DFT results

Ti3MoIr2 (Cmmm), -1% equibiaxial strain in (001) / PBEsol / mean atomic volume 15 Å3/atom
N2S3O2 (C2/c), under 4 GPa / HSE06+D3(BJ) / frequency of the lowest Γ-point optical mode (negative values denote imaginary frequencies) 51.23 cm-1
Ge3Pb3C2 (R3m) / HSE03 / electronic density of states near the Fermi level (within about 0.2 eV) 0.204 states/eV per atom
Sb4Se4TeS (P2/m), -1% equibiaxial strain in (001) / HISS / calculated band gap 0.6 eV
Sc2VZn (P4/mmm), keeping the Sc2NbZn lattice / PBEsol (remark: doubtful) / average band velocity magnitude at EF 2.219 10⁵ m/s
SbGaSO6 (P312) / mTASK / direction-averaged hole mass mh (harmonic mean) 0.447 m_0
In2AlGaP2Sb2 (Cm), -2.4% (010) biaxial strain, out-of-plane dimension fixed / HSE06 / mean NN distance 2.465 Å / minimum distance from Sb to its nearest neighbors 2.595 Å / longest center-to-vertex distance in the Sb coordination polyhedron 2.776 Å
CsCuAlF6 (C2), keeping the CsAgAlF6 lattice / HSE06 / frequency of the lowest Γ-point optical mode (negative values denote imaginary frequencies) 47.78 cm-1
PbSr3S4 (P4/mmm), on the lattice of BaSr3S4 / PBEsol (remark: without LO-TO splitting) / top zone-centre optical mode 227 cm-1
Rb2InScS4 (P2/m) / r2SCAN / frequency of the lowest Γ-point optical mode (negative values denote imaginary frequencies) 62.33 cm-1 / direction-averaged optical dielectric constant 5.160 / directionally averaged long-wavelength refractive index 2.272
wurtzite cadmium monoxide / r2SCAN (remark: doubtful) / Tr(κL)/3 at 300 K 15.00 W/m·K / in-plane (⊥ c) lattice thermal conductivity at 300 K 12.60 W/m·K / κL,c(300 K) 19.79 W/m·K / average lattice thermal conductivity of the isotopically pure crystal at 300 K 15.51 W/m·K
YTiNi4Ga2 (P-6m2) / PBEsol / frequency of the lowest Γ-point optical mode (negative values denote imaginary frequencies) 87.55 cm-1 / phonon-induced electrical resistivity parallel to the basal plane at 300 K 25.58 uOhm cm / phonon resistivity ρph parallel to c at T = 300 K 65.99 uOhm cm / λ 0.449 / 300 K electron mean free path 3.964 nm
Be2Zn4S2TeSe3 (C2) / SevenNet-l3i5+D3(BJ) (machine-learned potential) (remark: without LO-TO splitting) / top zone-centre optical mode 518 cm-1
KGaGe (P63/mmc) / r²SCAN+D3(BJ) / calculated band gap 0.4 eV
HfV3C4 (Pm-3m) / GFN1-xTB (tight binding) / polycrystalline longitudinal sound velocity 6.801 km/s / S-wave velocity of the polycrystalline material 3.716 km/s / Debye temperature ΘD from the average sound velocity 580.6 K
MgHgZn2Se4 (R3m) / PBEsol / frequency of the lowest Γ-point optical mode (negative values denote imaginary frequencies) 24.84 cm-1 / Tr(κL)/3 at 300 K 1.813 W/m·K / in-plane (⊥ c) lattice thermal conductivity at 300 K 2.484 W/m·K / average lattice thermal conductivity of the isotopically pure crystal at 300 K 1.859 W/m·K